First-principles data

When a neutral missing magnesium atom in MgZn3Se4 in P-43m (32-atom cell) is calculated with HISS (remark: doubtful), the total magnetic moment per cell is 0.250 μ_B and the largest local spin magnetic moment μ_spin is 0.041 μ_B.
When neutral interstitial lithium in Li6PO5Br in F-43m (52-atom cell) is calculated with DFT (PBEsol) (remark: doubtful), the total magnetic moment per cell is 0.372 μ_B and the largest local spin magnetic moment μ_spin is 0.004 μ_B.
When a neutral missing gallium atom (site 6 of 6) in Ga6AlSb7 in Cm (42-atom cell) is calculated with r2SCAN meta-GGA (remark: doubtful), the total magnetic moment per cell is 1 μ_B.
We ran r2SCAN meta-GGA on tantalum incorporated on the molybdenum sublattice (site 2 of 2) in Mo3VS6Se2 in P-6m2 (1 in 9) (remark: doubtful: the moment doesn't fit the electron count, so bands are partly filled on this k-mesh) and found that its total magnetic moment per cell is 3.142 μ_B and its largest local spin magnetic moment μ_spin is 1.041 μ_B.
When neutral interstitial oxygen in calcite-type NiCO3 (40-atom cell) is calculated with LAK (remark: not the ground state), the total magnetic moment per cell is 16 μ_B and the largest local spin magnetic moment μ_spin is 1.734 μ_B.
When Sc substituting for Ba in cubic BaZrO3 in Pm-3m (1 in 8) is calculated with r2SCAN meta-GGA (remark: doubtful), the total magnetic moment per cell is 0.956 μ_B.
When a neutral missing hydrogen atom in hexagonal LaH3O3 (28-atom cell) is calculated with r2SCAN meta-GGA, the total magnetic moment per cell is 1 μ_B and the largest local spin magnetic moment μ_spin is 0.871 μ_B.
We ran DFT (PBEsol) on tantalum incorporated on the hafnium sublattice in HfGaF5 in C2/c (1 in 4) and found that its total magnetic moment per cell is 1 μ_B.
When a neutral missing sodium atom in CsNaHgTe2 in C2/m (30-atom cell) is calculated with r2SCAN meta-GGA, the total magnetic moment per cell is 1 μ_B and the largest local spin magnetic moment μ_spin is 0.131 μ_B.
We ran DFT (PBEsol) on a neutral Cd vacancy (site 1 of 4) in Cd4Zn3S4Se3 in R3m (42-atom cell) (remark: doubtful: the moment doesn't fit the electron count, so bands are partly filled on this k-mesh) and found that its total magnetic moment per cell is 0.717 μ_B and its largest local spin magnetic moment μ_spin is 0.096 μ_B.
We ran r2SCAN meta-GGA on arsenic incorporated on the sulfur sublattice in K2Li2SSe in P4mm (1 in 4) and found that its total magnetic moment per cell is 1 μ_B and its largest local spin magnetic moment μ_spin is 0.463 μ_B.
We ran DFT (PBEsol) on C substituting for N (site 4 of 4) in Ta4Nb3N7 in P-6m2 (3.57% C) (remark: doubtful) and found that its total magnetic moment per cell is 0.163 μ_B and its largest local spin magnetic moment μ_spin is 0.008 μ_B.
We ran optPBE-vdW on a neutral missing zinc atom in a sheet of PbZnTe2 (36-atom cell) (remark: doubtful) and found that its total magnetic moment per cell is 0.306 μ_B and its largest local spin magnetic moment μ_spin is 0.016 μ_B.
When antimony incorporated on the zinc sublattice (site 2 of 3) in Mg3Zn3S4Se2 in P3m1 (1 in 12) is calculated with TASK, the total magnetic moment per cell is 1 μ_B and the largest local spin magnetic moment μ_spin is 0.340 μ_B.
We ran PBEsol+SOC on cobalt incorporated on the titanium sublattice in TiS3 in P21/m (1 in 8) (remark: doubtful: the moment doesn't fit the electron count, so bands are partly filled on this k-mesh) and found that its total magnetic moment per cell is 0.764 μ_B, its largest local spin magnetic moment μ_spin is 0.357 μ_B and its magnitude of the largest atomic orbital magnetic moment is 0.019 μ_B.
When neutral hydrogen at an interstitial site in CsCl2 in I4/mmm (30-atom cell) is calculated with r2SCAN+D4, the total magnetic moment per cell is 1 μ_B and the largest local spin magnetic moment μ_spin is 0.891 μ_B.
When a neutral missing indium atom (site 2 of 2) in Y3Sc3In2N8 in P2/m (32-atom cell) is calculated with DFT (PBEsol) (remark: doubtful: the moment doesn't fit the electron count, so bands are partly filled on this k-mesh), the total magnetic moment per cell is 2.757 μ_B and the largest local spin magnetic moment μ_spin is 0.287 μ_B.
We ran DFT (PBEsol) on carbon incorporated on the oxygen sublattice (next to 1 Al and 1 Si) in sillimanite (Al2SiO5) (1 in 20) and found that its total magnetic moment per cell is 2 μ_B and its largest local spin magnetic moment μ_spin is 0.925 μ_B.
We ran HSE06 hybrid DFT on a neutral thorium-on-potassium antisite (site 2 of 2) in K2ThSnSe4 in P2/m (32-atom cell) (remark: doubtful) and found that its total magnetic moment per cell is 1 μ_B and its largest local spin magnetic moment μ_spin is 0.266 μ_B.
When palladium incorporated on the bismuth sublattice in rhombohedral Ba2BiTaO6 (1 in 4) is calculated with DD-r2SCANH (remark: doubtful), the total magnetic moment per cell is 1.001 μ_B.
We ran mBEEF on phosphorus incorporated on the oxygen sublattice (site 5 of 6) in Bi2Ti4O11 in P-1 (1 in 22) and found that its total magnetic moment per cell is 0.999 μ_B and its largest local spin magnetic moment μ_spin is 0.324 μ_B.
When a neutral sodium-on-silicon antisite in NaLiSiH6 in P312 (72-atom cell) is calculated with vdW-DF-cx (remark: doubtful), the total magnetic moment per cell is 0.333 μ_B and the largest local spin magnetic moment μ_spin is 0.015 μ_B.
We ran DFT-LDA on a neutral magnesium-on-cobalt antisite in tetragonal Mg2CoH5 (32-atom cell) (remark: doubtful) and found that its total magnetic moment per cell is 0.000 μ_B and its largest local spin magnetic moment μ_spin is 0.000 μ_B.
When arsenic incorporated on the oxygen sublattice (site 1 of 4) in MgNiP2O7 in C2 (1 in 21) is calculated with DFT (PBEsol), the total magnetic moment per cell is 7 μ_B and the largest local spin magnetic moment μ_spin is 1.633 μ_B.